First-principles data

r2SCAN gives double perovskite Sr₂YTaO₆ a shear modulus of 79.8 GPa, a Young's modulus of 203 GPa, a Poisson ratio of 0.27, a density of 6.38 g/cm³, a hydrostatic bulk modulus of 150 GPa and a universal anisotropy index of 0.11.
r2SCAN gives AgBSe₂ (space group C2/c, monoclinic) a shear modulus of 20.9 GPa, a Young's modulus of 54.6 GPa, a Poisson ratio of 0.31, a density of 6.02 g/cm³, a hydrostatic bulk modulus of 43.0 GPa and a universal anisotropy index of 1.9.
r2SCAN gives Hf₂ZrO (space group Cc, monoclinic) a shear modulus of 77.3 GPa, a Young's modulus of 198 GPa, a Poisson ratio of 0.28, a density of 11.1 g/cm³, a hydrostatic bulk modulus of 152 GPa and a universal anisotropy index of 0.29.
r²SCAN+rVV10 predicts that Cs₂PtI₆ (space group Fm3̄m, cubic) has a shear modulus of 7.9 GPa, a Young's modulus of 20.2 GPa, a Poisson ratio of 0.27, a density of 5.58 g/cm³, a hydrostatic bulk modulus of 14.5 GPa and a universal anisotropy index of 0.72.
r2SCAN predicts that HfTi₅Al₃ (space group P6₃/mcm, hexagonal) has a shear modulus of 72.7 GPa, a Young's modulus of 180 GPa, a Poisson ratio of 0.23, a density of 5.38 g/cm³, a hydrostatic bulk modulus of 112 GPa and a universal anisotropy index of 0.16.
r2SCAN predicts that MgRuZn4 (space group Immm) has a shear modulus of 70.2 GPa, a Young's modulus of 176 GPa, a Poisson ratio of 0.25, a density of 7.54 g/cm³, a hydrostatic bulk modulus of 118 GPa and a universal anisotropy index of 0.17.
r2SCAN predicts that Ca₄CuZn₃ (space group Pmm2, orthorhombic) has a shear modulus of 15.8 GPa, a Young's modulus of 41.3 GPa, a Poisson ratio of 0.31, a density of 3.41 g/cm³, a hydrostatic bulk modulus of 35.5 GPa and a universal anisotropy index of 0.73.
r2SCAN predicts that KNO₃ (space group R3m, rhombohedral) has a shear modulus of 8.8 GPa, a Young's modulus of 22.7 GPa, a Poisson ratio of 0.29, a density of 2.22 g/cm³, a hydrostatic bulk modulus of 14.5 GPa and a universal anisotropy index of 3.7. Measurements on KNO3 (Pnma) find a shear modulus of 7.17 GPa, a Young's modulus of 18.9 GPa, a Poisson's ratio of 0.32 and a density of 2.1 g/cm³ (specific gravity).